DFT results

In3Au4Zn [P4/mmm] was studied in DFT-r2SCAN, where its mass density equals 12.98 g cm⁻³, its mean nearest-neighbour distance equals 2.894 Å, its lattice constant a equals 3.204 Å, its c lattice constant equals 14.93 Å and its d_avg (In site to first-shell neighbours) equals 3.134 Å.

Within DFT-r2SCAN, CaNiAg₄ [P-6m2] is found to have a mass density of 7.621 g cm⁻³, a mean nearest-neighbour distance of 2.781 Å, a lattice constant a of 5.499 Å, a c lattice constant of 4.412 Å and a d_avg (Ag site to first-shell neighbours) of 2.734 Å.

Within DFT-r2SCAN, LiZrNO [P-6m2] is found to have a mass density of 4.361 g cm⁻³, a mean nearest-neighbour distance of 2.107 Å, a lattice constant a of 3.650 Å, a c lattice constant of 4.231 Å and an average Zr-site bond length (5 nearest neighbors) of 2.111 Å.

Nb₃N₅ [Cmcm] was studied in DFT-r2SCAN, where its mass density equals 5.635 g cm⁻³, its mean nearest-neighbour distance equals 1.985 Å, its lattice constant a equals 3.863 Å, its lattice constant b equals 10.31 Å, its c lattice constant equals 10.32 Å and its average distance from Nb to its 6 nearest neighbors equals 2.092 Å.

AgZr₃ [P-6m2] was studied in DFT-r2SCAN, where its mass density equals 7.222 g cm⁻³, its mean nearest-neighbour distance equals 3.078 Å, its lattice constant a equals 3.180 Å, its c lattice constant equals 10.02 Å and its average Ag-site bond length (12 nearest neighbors) equals 3.116 Å.

YSc3Ge4 [Cm] was studied in DFT-r2SCAN, where its mass density equals 5.327 g cm⁻³, its mean nearest-neighbour distance equals 2.715 Å, its lattice constant a equals 8.186 Å, its lattice constant b equals 7.634 Å, its c lattice constant equals 5.524 Å and its conventional unit-cell parameter β equals 111.8 deg.

Within DFT-r2SCAN, Mg₂OS [Cm] is found to have a mass density of 2.495 g cm⁻³, a mean nearest-neighbour distance of 2.093 Å, a lattice constant a of 11.97 Å, a lattice constant b of 3.626 Å, a c lattice constant of 6.124 Å and a conventional unit-cell parameter β of 104.6 deg.

Within DFT-r2SCAN, Y3Mg2Al [P4/mmm] is found to have a mass density of 3.619 g cm⁻³, a mean nearest-neighbour distance of 3.219 Å, a lattice constant a of 3.737 Å, a c lattice constant of 11.25 Å and an average Mg-site bond length (8 nearest neighbors) of 3.277 Å.

Within DFT-r2SCAN, Hf₂O [P-3m1] is found to have a mass density of 13.50 g cm⁻³, a mean nearest-neighbour distance of 2.308 Å, a lattice constant a of 3.205 Å, a c lattice constant of 5.160 Å and an average Hf-site bond length (3 nearest neighbors) of 2.308 Å.

Within DFT-r2SCAN, SnGe [F-43m] (-0.75% biaxial strain in the (110) plane) is found to have a mass density of 5.586 g cm⁻³, a mean nearest-neighbour distance of 2.639 Å, a shortest Ge–neighbor distance in the first coordination shell of 2.639 Å, a distance from germanium to the furthest atom in its first coordination sphere of 2.648 Å and a strain perpendicular to the (110) plane of 0.393 %.

Within r²SCAN+D3(BJ), TiZr₂S₃Se₃ [P3m1] is found to have a mass density of 4.529 g cm⁻³, a mean nearest-neighbour distance of 2.559 Å, a lattice constant a of 3.653 Å, a c lattice constant of 17.87 Å and an average Ti-site bond length (6 nearest neighbors) of 2.525 Å.

Ba2Bi2O2Te2S [C2/m] was studied in DFT-HSE06, where its mass density equals 6.558 g cm⁻³, its mean nearest-neighbour distance equals 2.517 Å, its lattice constant a equals 14.70 Å, its lattice constant b equals 4.304 Å, its c lattice constant equals 10.01 Å and its conventional unit-cell parameter β equals 126.0 deg.

Within DFT-r2SCAN, LaRuIrB2 [I-4m2] is found to have a mass density of 9.534 g cm⁻³, a mean nearest-neighbour distance of 2.340 Å, a lattice constant a of 3.948 Å, a c lattice constant of 10.14 Å and an average Ir-site bond length (4 nearest neighbors) of 2.121 Å.

Within DFT-HSE06, In₂SnTe₅ [P1] is found to have a mass density of 4.992 g cm⁻³, a mean nearest-neighbour distance of 2.810 Å, a lattice constant a of 7.154 Å, a lattice constant b of 7.410 Å, a c lattice constant of 7.366 Å and a d_avg (Te site to first-shell neighbours) of 2.837 Å.

Within DFT-r2SCAN, CaLaAuNi [Amm2] is found to have a mass density of 7.348 g cm⁻³, a mean nearest-neighbour distance of 2.810 Å, a lattice constant a of 4.707 Å, a lattice constant b of 4.058 Å, a c lattice constant of 10.29 Å and an average Au-site bond length (2 nearest neighbors) of 2.698 Å.

ordered SnSe₁.₅S₀.₅ [Fmm2] was studied in DFT-PBEsol, where its mass density equals 5.842 g cm⁻³, its mean nearest-neighbour distance equals 2.559 Å, its lattice constant a equals 7.343 Å, its lattice constant b equals 8.842 Å, its c lattice constant equals 8.868 Å and its average Sn-site bond length (8 nearest neighbors) equals 3.063 Å.

Within DFT-r2SCAN, ordered Rb₀.₅Na₀.₅CdP [P4mm] is found to have a mass density of 4.182 g cm⁻³, a mean nearest-neighbour distance of 2.905 Å, a lattice constant a of 4.392 Å, a c lattice constant of 8.135 Å and an average Cd-site bond length (4 nearest neighbors) of 2.720 Å.

SnAs₂S₂Te₂ [R3m] was studied in r²SCAN+rVV10, where its mass density equals 5.585 g cm⁻³, its mean nearest-neighbour distance equals 2.755 Å, its lattice constant a equals 3.957 Å, its c lattice constant equals 38.67 Å and its average As-site bond length (6 nearest neighbors) equals 2.725 Å.

TaTiWMo [P4mm] was studied in DFT-r2SCAN, where its mass density equals 12.96 g cm⁻³, its mean nearest-neighbour distance equals 2.762 Å, its lattice constant a equals 3.198 Å, its c lattice constant equals 6.372 Å and its average Ti-site bond length (8 nearest neighbors) equals 2.763 Å.

TiVCN [P4mm] was studied in DFT-r2SCAN, where its mass density equals 5.583 g cm⁻³, its mean nearest-neighbour distance equals 2.065 Å, its lattice constant a equals 2.972 Å, its c lattice constant equals 8.406 Å and its average V-site bond length (6 nearest neighbors) equals 2.103 Å.

Be2PbS3 [P-3m1] was studied in DFT-r2SCAN, where its mass density equals 5.409 g cm⁻³, its mean nearest-neighbour distance equals 2.441 Å, its lattice constant a equals 3.497 Å, its c lattice constant equals 9.319 Å and its average Be-site bond length (6 nearest neighbors) equals 2.379 Å.

Within DFT-PBEsol, Ca₂AgMg [Amm2] is found to have a mass density of 3.077 g cm⁻³, a mean nearest-neighbour distance of 3.033 Å, a lattice constant a of 4.621 Å, a lattice constant b of 4.198 Å, a c lattice constant of 11.81 Å and an average Ca-site bond length (7 nearest neighbors) of 3.293 Å.

As measured, CsBr (Pm-3m) has a density of 4.456 g/cm³ (single crystal, 298 K). CsBr [P6₃/mmc] was studied in DFT-HSE06, where its mass density equals 3.561 g cm⁻³, its mean nearest-neighbour distance equals 3.679 Å, its lattice constant a equals 5.069 Å, its c lattice constant equals 8.919 Å and its average Br-site bond length (6 nearest neighbors) equals 3.679 Å.

Gd₃MoO₆ [R-3] was studied in DFT-PBEsol (remark: doubtful), where its mass density equals 7.758 g cm⁻³, its mean nearest-neighbour distance equals 2.148 Å, its lattice constant a equals 9.637 Å, its c lattice constant equals 10.60 Å and its average Gd-site bond length (6 nearest neighbors) equals 2.305 Å.